Calculated properties

crystal, space group, system, theory, remark, result
AlGaPSb, "R3m, #160", -, GGA-PBE, -, volume 25.1 Å³/atom
CrB-type yttrium monosilicide, -, -, r²SCAN, -, electronic density of states near the Fermi level (within about 0.2 eV) 0.474 states/eV per atom; avg. Fermi velocity v_F 4.801 10⁵ m/s
Ga₂S₂Se, "P3̄m1, #164", at 1 GPa, PBE+D3(BJ), -, electronic density of states near the Fermi level (within about 0.2 eV) 0.412 states/eV per atom
NiPtSi₂, "Pmc2₁, #26", [010] axis strained uniaxially by -3.6%, GGA-PBEsol, -, lattice constant a 3.517 angstrom; cell parameter along the b axis 5.569 angstrom; cell length c 5.379 angstrom; crystal density 9.770 g/cm3; avg. NN distance r_NN 2.300 angstrom; shortest Ni–neighbor distance in the first coordination shell 2.266 angstrom
lanthanum platinum bismuthide, "F4̄3m, #216", in the LuPtBi lattice, HSEsol, -, theoretical E_g (direct) 0.430 eV
Mo₂PdPt₃, "Pmm2, #25", +1% equibiaxial strain in (001), vdW-DF2, -, theoretical E_gap 0.00 eV
InGaAsSb, R3m, +1% biaxial strain in the (0001) plane, GGA-PBE, -, volume 30.3 Å³/atom
Co₁₁Pd₃, "P3m1, #156", -, EAM (force field), without LO-TO splitting, highest-frequency Γ mode without LO–TO splitting 309 cm^-1
ordered WSe₁.₇₅Te₀.₂₅, "Cm, #8", [010] axis strained uniaxially by -0.8%, PBE+D3(BJ), -, volume 20.3 Å³/atom
Br₃Cs₂I₃Se, "R3m, #160", -, SevenNet-l3i5 (machine-learned potential), -, "stiffness matrix element C44 2.44 GPa; ν_H 0.328; speed of sound (longitudinal, polycrystalline) 1.559 km/s; polycrystalline shear wave velocity 0.789 km/s; elastic Debye temperature θ_D 74.85 K"
GaInPSb, "P3m1, #156", +2.4% equibiaxial strain in (0001), GGA-PBEsol, -, lattice strain Δd/d_0 of the (0001) planes -1.023 %
AgCo₂Ir, "Pmm2, #25", -, r²SCAN, -, magnetic moment per atom 1.19 Bohr magnetons per atom